Simulation summary

With r2SCAN+rVV10, we obtain for the band of the Hf-N stretch of N bonded to two C and Hf (mixed with the skeletal bend at N bonded to two C and Hf; the lower in wavenumber of 2 such; one mode per cell) at the reacting site after the step Al-O-H* + Hf(NMe2)4 → Al-O-Hf(NMe2)3* + HNMe2 (earlier: AlMe3 monomer binds at O-H and loses Me as CH4, then H2O replaces the grafted group's Me with OH, releasing CH4 (twice)) on α-cristobalite SiO2(101) surface with 4.9 single silanol groups per nm² (cell area 1.6 nm²) (remark: not checked against measurements; the product may have lower forms) an infrared band strength per cell for out-of-plane polarisation of 11 km/mol.

With rev-vdW-DF2, we obtain for the band of the scissor of CH2 bonded to C and Zn (one mode per cell) at the reacting site before the step ZnEt* → Zn* + Et* (earlier: ZnEt2 dissociates at its bond to Et) on bare ruthenium (0001) substrate (cell area 1.0 nm²) (remark: not checked against measurements) an infrared band strength per cell for out-of-plane polarisation of 0.2 km/mol.

With rev-vdW-DF2, we obtain for the band of the bend of SiH bonded to Ge and two Si (2 modes per cell) at the reacting site after the step Ge2H6(g) → Ge2H5* + H* (at the two atoms of one dimer (bare Si and bare Ge)) on H/Si(001)-(2×1) (fully covered apart from the reacting sites) (cell area 2.4 nm²) (remark: not checked against measurements; the product may have lower forms) an infrared band strength per cell for out-of-plane polarisation of 13 km/mol.

Calculations on the band of the umbrella of SiH3 bonded to O (mixed with the antisymmetric deformation of SiH3 bonded to O; one mode per cell) at the reacting site before the step O-H* + O-SiH3* → (O)2SiH2* + H2 (earlier: SiH3(NiPr2) binds at O-H and loses NiPr2 as HNiPr2) on a-InGaZnO4 surface at a coverage of 6.9 OH/nm² (cell area 1.2 nm²) with PBEsol (remark: not checked against measurements; one small patch, and a learned potential made the glass) yield an infrared band strength per cell for out-of-plane polarisation of 21 km/mol.

With r2SCAN+rVV10, we obtain for the band of the Hf-N stretch of NH2 bonded to Hf (the higher in wavenumber of 2 such; one mode per cell) at the reacting site after the step N-HfCl2(NH2)* + NH3 → N-HfCl(NH2)2* + HCl (earlier: HfCl4 binds at N-H and loses Cl as HCl, then NH3 replaces the grafted group's Cl with NH2, releasing HCl) on β-Si3N4(0001) with 6.0 NH2 and 6.0 NH per nm² (1.5 nm² cell) (remark: not checked against measurements; the product may have lower forms; less sure, as it couples to atoms that were held) an infrared band strength per cell for out-of-plane polarisation of 16 km/mol.